Calculated properties

La3Pt4 (No. 148), (11-20) slab, a half-occupied layer of Pt termination above La | DFT-r2SCAN | average surface stress (fxx + fyy)/2 (positive in tension): 0.8 N/m
ThAuSi (P-6m2), dilute Sb solute | DFT-r2SCAN (remark: it replaces Si) | dissolution enthalpy under solute-saturated conditions: 0.40 eV | volume change: 10.7 Å³ per solute atom
double perovskite CaMoO6Sr2, lithium dopant on a calcium site, defect formation energy minimized over growth conditions | r2SCAN with HSE06 band edges | formation energy with the Fermi level at midgap: 0.46 eV
beta-In2S3, zinc dopant on an indium site, 8e Wyckoff site, (x, y, z) = (0, 0.25, 0.2) | r2SCAN with HSE06 band edges | ZPL position for electron capture by a center of charge 0: 1.32 eV | lattice reorganization energy λ (e⁻ capture, initial q = 0): 0.76 eV | average vibrational quantum for electron capture by a centre of charge 0: 25 meV | lower limit of the Huang-Rhys parameter for electron capture at q = 0: 29.9 | classical CC-diagram barrier to nonradiative electron trapping by a defect of charge 0: 0.11 eV | luminescence band maximum for radiative capture of an electron by the defect with charge 0: 0.56 eV
GeHfS4 (No. 36) | DFT-HSE06 | theoretical monolayer band gap: 1.89 eV
As3Cd2PSi2 (No. 5), (101) slab, As termination above Cd2Si2AsP | DFT-r2SCAN | bulk CBM minus lowest unoccupied surface-state energy: 0.49 eV | average surface stress (fxx + fyy)/2 (positive in tension): 0.5 N/m
AgCdCuSe4Sn (No. 82), (001) slab, a half-occupied layer of AgCd termination above 2 Se | r2SCAN+rVV10 | mean surface energy γ: 0.76 J/m2 | mean tensile surface stress averaged over in-plane directions: -0.1 N/m
Sb2AsS2 (C2/m), F on S's site, site 4i at 0.4 0 0.07, in the growth that favours it most | r2SCAN+rVV10 with HSE06 band edges (remark: further charges may be stable) | defect formation energy of the +1 charge state for EF at the valence band edge: 0.14 eV | defect formation energy of the 0 charge state for EF at the valence band edge: 0.78 eV | defect formation energy of the -1 charge state for EF at the valence band edge: 1.43 eV